Simulation summary

Si2 Sn1 (P3m1, No. 156) / PET-OMat-S (machine-learned potential) / formation energy: 0.2 eV/atom
Pt1 Te4 V1 (P2/m, No. 10), under biaxial strain of -2% in the (001) plane / PBE+D3(BJ) / longest distance from V to its first shell of neighbours: 2.703 Å / strain normal to the (001) plane: 2.229 %
InGaS2 (R3m), +2% biaxial strain in the (0001) plane, other dimensions held / r2SCAN+D4 / electron effective mass: 0.18 m_e
BaCuRuAs2 (I-4m2), +0.5% biaxial strain in the (001) plane / DFT-r2SCAN / lattice constant a: 4.117 Å / lattice constant c: 12.65 Å / density: 6.995 g/cm³ / mean distance to the nearest neighbour: 2.638 Å / shortest distance from Ru to its first shell of neighbours: 2.434 Å / longest distance from Ru to its first shell of neighbours: 2.434 Å